Simulation summary

Crystal; Symmetry; Theory; Result
MgNiGa; Imma; DFT-r2SCAN; "interband part of Im ε(ω) at a photon energy of 3 eV 15; interband part of Im ε(ω) at a photon energy of 5 eV 7.5"
Y3Mg3CuGa2; P-62m; DFT-r2SCAN; "interband part of Im ε(ω) at a photon energy of 3 eV 8.5; interband part of Im ε(ω) at a photon energy of 5 eV 7.5"
Fe2Ni9Ga; P4/mmm; DFT-r2SCAN; "interband part of Im ε(ω) at a photon energy of 3 eV 13; interband part of Im ε(ω) at a photon energy of 5 eV 5.2"
Ir3GaAl2; P4/mmm; DFT-r2SCAN; "interband part of Im ε(ω) at a photon energy of 3 eV 12; interband part of Im ε(ω) at a photon energy of 5 eV 7.9"
Sc5Co2Au; I4/mcm; DFT-r2SCAN; "interband part of Im ε(ω) at a photon energy of 3 eV 11; interband part of Im ε(ω) at a photon energy of 5 eV 6.1"
Sc3NiPd2Al3; P-62m; DFT-r2SCAN; "interband part of Im ε(ω) at a photon energy of 3 eV 12; interband part of Im ε(ω) at a photon energy of 5 eV 7.4"
YScMg4Zn2; P-4m2; DFT-r2SCAN; "interband part of Im ε(ω) at a photon energy of 3 eV 17; interband part of Im ε(ω) at a photon energy of 5 eV 5.1"
Y6Ru2Ga; Immm; DFT-r2SCAN; "interband part of Im ε(ω) at a photon energy of 3 eV 13; interband part of Im ε(ω) at a photon energy of 5 eV 6.1"
RhZr2Te4; C2/m; r²SCAN+rVV10; "interband part of Im ε(ω) at a photon energy of 0.5 eV 49; interband part of Im ε(ω) at a photon energy of 0.75 eV 38; interband part of Im ε(ω) at a photon energy of 1 eV 26; interband part of Im ε(ω) at a photon energy of 1.25 eV 21; interband part of Im ε(ω) at a photon energy of 1.5 eV 17; interband part of Im ε(ω) at a photon energy of 2 eV 12"
AgCd2GaO4; I-42m; DFT-r2SCAN; "interband part of Im ε(ω) at a photon energy of 3 eV 1.6; interband part of Im ε(ω) at a photon energy of 5 eV 1.9"
Tl3BiPo; P21/m; r²SCAN+rVV10; "interband part of Im ε(ω) at a photon energy of 3 eV 19; interband part of Im ε(ω) at a photon energy of 5 eV 4.4"
Mg2BiS; R-3m; DFT-r2SCAN; "interband part of Im ε(ω) at a photon energy of 0.5 eV 1.1; interband part of Im ε(ω) at a photon energy of 0.75 eV 0.78; interband part of Im ε(ω) at a photon energy of 1 eV 0.64; interband part of Im ε(ω) at a photon energy of 1.25 eV 0.60; interband part of Im ε(ω) at a photon energy of 1.5 eV 3.5; interband part of Im ε(ω) at a photon energy of 2 eV 8.1"
Y3NiRh; P21/m; DFT-r2SCAN; "interband part of Im ε(ω) at a photon energy of 3 eV 13; interband part of Im ε(ω) at a photon energy of 5 eV 5.2"
ordered SrIn1.5Al0.5; Cm; DFT-r2SCAN; "interband part of Im ε(ω) at a photon energy of 0.5 eV 27; interband part of Im ε(ω) at a photon energy of 0.75 eV 27; interband part of Im ε(ω) at a photon energy of 1 eV 29; interband part of Im ε(ω) at a photon energy of 1.25 eV 27; interband part of Im ε(ω) at a photon energy of 1.5 eV 26; interband part of Im ε(ω) at a photon energy of 2 eV 31"
BaAg2InTe4; I-42m; r²SCAN+rVV10; "interband part of Im ε(ω) at a photon energy of 0.5 eV 6.7; interband part of Im ε(ω) at a photon energy of 0.75 eV 3.0; interband part of Im ε(ω) at a photon energy of 1 eV 1.7; interband part of Im ε(ω) at a photon energy of 1.25 eV 1.5; interband part of Im ε(ω) at a photon energy of 1.5 eV 1.8; interband part of Im ε(ω) at a photon energy of 2 eV 4.9"
MgCu4Ge; F-43m; DFT-r2SCAN; "interband part of Im ε(ω) at a photon energy of 3 eV 13; interband part of Im ε(ω) at a photon energy of 5 eV 8.0"
YRh2GeSi; I4mm; DFT-r2SCAN; "interband part of Im ε(ω) at a photon energy of 0.5 eV 45; interband part of Im ε(ω) at a photon energy of 0.75 eV 40; interband part of Im ε(ω) at a photon energy of 1 eV 32; interband part of Im ε(ω) at a photon energy of 1.25 eV 24; interband part of Im ε(ω) at a photon energy of 1.5 eV 21; interband part of Im ε(ω) at a photon energy of 2 eV 16"
ordered SrGa2.5Al1.5; P-4m2; DFT-r2SCAN; "interband part of Im ε(ω) at a photon energy of 3 eV 22; interband part of Im ε(ω) at a photon energy of 5 eV 4.3"
Mg2Ni5ZnB2; P4/mbm; DFT-r2SCAN; "interband part of Im ε(ω) at a photon energy of 0.5 eV 82; interband part of Im ε(ω) at a photon energy of 0.75 eV 51; interband part of Im ε(ω) at a photon energy of 1 eV 47; interband part of Im ε(ω) at a photon energy of 1.25 eV 28; interband part of Im ε(ω) at a photon energy of 1.5 eV 22; interband part of Im ε(ω) at a photon energy of 2 eV 16"
Fe2Zn; P-3m1; DFT-r2SCAN; "interband part of Im ε(ω) at a photon energy of 0.5 eV 25; interband part of Im ε(ω) at a photon energy of 0.75 eV 15; interband part of Im ε(ω) at a photon energy of 1 eV 14; interband part of Im ε(ω) at a photon energy of 1.25 eV 15; interband part of Im ε(ω) at a photon energy of 1.5 eV 17; interband part of Im ε(ω) at a photon energy of 2 eV 16"
TiNb6Pt; Amm2; DFT-r2SCAN; "interband part of Im ε(ω) at a photon energy of 0.5 eV 124; interband part of Im ε(ω) at a photon energy of 0.75 eV 86; interband part of Im ε(ω) at a photon energy of 1 eV 76; interband part of Im ε(ω) at a photon energy of 1.25 eV 51; interband part of Im ε(ω) at a photon energy of 1.5 eV 38; interband part of Im ε(ω) at a photon energy of 2 eV 25"
La2ZnIn3; Pmm2; DFT-r2SCAN; "interband part of Im ε(ω) at a photon energy of 0.5 eV 39; interband part of Im ε(ω) at a photon energy of 0.75 eV 26; interband part of Im ε(ω) at a photon energy of 1 eV 20; interband part of Im ε(ω) at a photon energy of 1.25 eV 25; interband part of Im ε(ω) at a photon energy of 1.5 eV 30; interband part of Im ε(ω) at a photon energy of 2 eV 17"
Ba5Te4I; Immm; r²SCAN+rVV10; "interband part of Im ε(ω) at a photon energy of 3 eV 1.8; interband part of Im ε(ω) at a photon energy of 5 eV 6.2"
ReFeP; Pnma; DFT-r2SCAN; "interband part of Im ε(ω) at a photon energy of 0.5 eV 17; interband part of Im ε(ω) at a photon energy of 0.75 eV 18; interband part of Im ε(ω) at a photon energy of 1 eV 28; interband part of Im ε(ω) at a photon energy of 1.25 eV 41; interband part of Im ε(ω) at a photon energy of 1.5 eV 42; interband part of Im ε(ω) at a photon energy of 2 eV 37"
YCoP; I41md; DFT-r2SCAN; "interband part of Im ε(ω) at a photon energy of 0.5 eV 36; interband part of Im ε(ω) at a photon energy of 0.75 eV 36; interband part of Im ε(ω) at a photon energy of 1 eV 30; interband part of Im ε(ω) at a photon energy of 1.25 eV 32; interband part of Im ε(ω) at a photon energy of 1.5 eV 24; interband part of Im ε(ω) at a photon energy of 2 eV 13"
ordered Hf0.5Zr0.5Pt; Amm2; DFT-r2SCAN; "interband part of Im ε(ω) at a photon energy of 0.5 eV 56; interband part of Im ε(ω) at a photon energy of 0.75 eV 51; interband part of Im ε(ω) at a photon energy of 1 eV 46; interband part of Im ε(ω) at a photon energy of 1.25 eV 31; interband part of Im ε(ω) at a photon energy of 1.5 eV 23; interband part of Im ε(ω) at a photon energy of 2 eV 18"
La2RuPd; Amm2; DFT-r2SCAN; "interband part of Im ε(ω) at a photon energy of 3 eV 14; interband part of Im ε(ω) at a photon energy of 5 eV 8.0"
Sr2Pd4In3Sb; P-4m2; DFT-r2SCAN; "interband part of Im ε(ω) at a photon energy of 3 eV 5.0; interband part of Im ε(ω) at a photon energy of 5 eV 5.6"
Sr2Ca2Pd15; R-3m; DFT-r2SCAN; "interband part of Im ε(ω) at a photon energy of 0.5 eV 61; interband part of Im ε(ω) at a photon energy of 0.75 eV 53; interband part of Im ε(ω) at a photon energy of 1 eV 41; interband part of Im ε(ω) at a photon energy of 1.25 eV 29; interband part of Im ε(ω) at a photon energy of 1.5 eV 22; interband part of Im ε(ω) at a photon energy of 2 eV 18"
YPd2Au4; I4/mmm; DFT-r2SCAN; "interband part of Im ε(ω) at a photon energy of 0.5 eV 50; interband part of Im ε(ω) at a photon energy of 0.75 eV 60; interband part of Im ε(ω) at a photon energy of 1 eV 55; interband part of Im ε(ω) at a photon energy of 1.25 eV 37; interband part of Im ε(ω) at a photon energy of 1.5 eV 25; interband part of Im ε(ω) at a photon energy of 2 eV 13"
Ti2IrPd; P4/mmm; DFT-r2SCAN; "interband part of Im ε(ω) at a photon energy of 3 eV 19; interband part of Im ε(ω) at a photon energy of 5 eV 12"
Zr2Pd2P3; C2/m; DFT-r2SCAN; "interband part of Im ε(ω) at a photon energy of 3 eV 14; interband part of Im ε(ω) at a photon energy of 5 eV 8.3"